First-principles data

Formula & Space group & Functional & Result \\
\hline
Ga2Zn7 & P-31m, no. 162 & r2SCAN & worst-axis ρ0λ 9.32 ×10⁻¹⁶ Ω m² \\
Cl2Cu3Se & Cc, no. 9 & r2SCAN & worst-axis ρ0λ 41.7 ×10⁻¹⁶ Ω m² \\
Ba4Ga3Ir2 & C2/m, no. 12 & r2SCAN & worst-axis ρ0λ 43.6 ×10⁻¹⁶ Ω m²; spin polarization of the current 16 % \\
Ti2Rh5As & Pbam & r2SCAN & worst-axis ρ0λ 205 ×10⁻¹⁶ Ω m² \\
AlCu5Ga2 & I4/mmm, no. 139 & r2SCAN & worst-axis ρ0λ 10.2 ×10⁻¹⁶ Ω m² \\
Ag2AlSnTe4 & I-4 & r2SCAN+rVV10 & worst-axis ρ0λ 80.6 ×10⁻¹⁶ Ω m²; spin polarization of the current -2 % \\
CoLa3Rh & P2_1/m, no. 11 & r2SCAN & worst-axis ρ0λ 33.6 ×10⁻¹⁶ Ω m²; spin polarization of the current 16 % \\
BiO4Zr & Cmmm, no. 65 & r2SCAN & worst-axis ρ0λ 148 ×10⁻¹⁶ Ω m² \\
CrS4SnZn & Imma, no. 74 & r2SCAN & worst-axis ρ0λ 34.3 ×10⁻¹⁶ Ω m²; spin polarization of the current 11 % \\
BaNiSi & Pnma, no. 62 & r2SCAN & worst-axis ρ0λ 57.7 ×10⁻¹⁶ Ω m² \\
AuNi2Zr & I-4m2, no. 119 & r2SCAN & worst-axis ρ0λ 26.7 ×10⁻¹⁶ Ω m² \\
HfInZr & I4mm, no. 107 & r2SCAN & worst-axis ρ0λ 119 ×10⁻¹⁶ Ω m² \\
NbPd8Ti2 & C2/m, no. 12 & r2SCAN & worst-axis ρ0λ 33.5 ×10⁻¹⁶ Ω m² \\
PdRhV2 & P4/mmm, no. 123 & r2SCAN & worst-axis ρ0λ 9.86 ×10⁻¹⁶ Ω m² \\
Pt2Si3 & Pnma & r2SCAN & worst-axis ρ0λ 111 ×10⁻¹⁶ Ω m² \\
TlAgBiBr6 & P-31c & r2SCAN+rVV10 & worst-axis ρ0λ 55.1 ×10⁻¹⁶ Ω m² \\
Gd3YAu4 & Pmm2 & r2SCAN & worst-axis ρ0λ 25.6 ×10⁻¹⁶ Ω m² \\
Fe2PS3 & Pm, no. 6 & r2SCAN & worst-axis ρ0λ 216 ×10⁻¹⁶ Ω m² \\
LaRh3Si7 & R-3c & r2SCAN & worst-axis ρ0λ 164 ×10⁻¹⁶ Ω m² \\
Ir3Ru4 & P6_3/m, no. 176 & r2SCAN & worst-axis ρ0λ 9.00 ×10⁻¹⁶ Ω m² \\
La3Pt2Sn7 & Cmmm, no. 65 & r2SCAN & worst-axis ρ0λ 58.9 ×10⁻¹⁶ Ω m² \\
FeMn6N2Zn & P4/mmm, no. 123 & r2SCAN & worst-axis ρ0λ 52.7 ×10⁻¹⁶ Ω m² \\
Ag12Au3In & P4/mmm, no. 123 & r2SCAN & worst-axis ρ0λ 12.0 ×10⁻¹⁶ Ω m² \\
CuGaTi4 & Cmmm, no. 65 & r2SCAN & worst-axis ρ0λ 16.0 ×10⁻¹⁶ Ω m² \\